SnO₂ with an amorphous structure, one H2 molecule, at one cell's bottleneck, in a ring of 5 Sn and 5 O atoms, centred 1.66 Å from the nearest atom of the undisturbed glass, closest contact H to O 1.70 Å by r2SCAN+rVV10 (remark: not checked against measurements; a learned potential made the glass; for the intact gas, which may also react with the glass) → barrier to permeation (highest point of the easiest path through the glass, relative to the free gas) 1.38 eV, barrier to diffusion (highest point of the easiest path through the glass, relative to the lowest site) 1.30 eV, zero-point correction to the barrier to permeation 0.16 eV